In4NAs3 in P3m1, [0001] axis strained by +3%, remaining dimensions unchanged / LDA / DOS within ~0.2 eV of EF 0.126 states/eV per atom
C13H6S12 in P-1 / r2SCAN+D3(BJ) / CBM effective mass 2.55 mₑ
B2Al5P7 in R3m, P = 8 GPa / PBEsol / volume 16.6 Å3/atom
Sn4C2TeSe in P-6m2 / SevenNet-l3i5 (machine-learned potential) (remark: doubtful: it relaxed to a cell whose proportions differ from the given one's by over 8%) / G_VRH 12.68 GPa / modulus of elasticity (Hill average) 35.04 GPa / elastic tensor component C11 81.58 GPa / elastic tensor component C12 45.33 GPa / elastic tensor component C13 36.57 GPa / elastic tensor component C33 56.02 GPa
C5H5FIN in P2_1/m, P = 1.5 GPa / HSE06+D3 / first-shell C bond distance (max.) 1.367 angstrom / volumetric strain -11.98 %
In4GeSb2Te in I-42m / PBEsol / elastic tensor component C44 26.00 GPa / VRH Poisson's ratio 0.297 / vL (polycrystal) 3.498 km s⁻¹ / shear sound speed (polycrystalline) 1.880 km s⁻¹ / Debye temperature ΘD from the average sound velocity 193.9 K
V2WTaS8 in Pmm2, FM spin arrangement / rev-vdW-DF2 / volume 18.0 Å3/atom
InGa5P2As4 in P3m1 / MACE-MPA-0 (machine-learned potential) / min. optical phonon freq. at Γ (imag. as negative) 33.70 cm^-1